First-principles data

Calculations on Ge(100)-(2×1), with one H on each dimer atom, after adsorbing 3.1 HCl per nm² (1.28 nm² cell) with r2SCAN+rVV10 (remark: a rebuilt layer, which a real surface needn't reach; from a provisional projection) yield a mean ICOHP in the starting surface of the germanium–germanium back bonds that remain intact, surface Ge subsequently bonded to 1 added H of -5.18 eV and a final-state average ICOHP of the unbroken back bonds to Ge of surface Ge atoms having 1 added H neighbours of -5.33 eV.